DFT results

Compound  Symmetry  Case  Method  Electron affinity [eV]
ordered Sc0.5Ga0.5N(010) slab  Cm, no. 8  6.7 Å thick film  GGA-PBEsol  2.6
Ba3Si2As4  C2/c  (001) surface, 12.9 Å film  GGA-PBEsol  3.1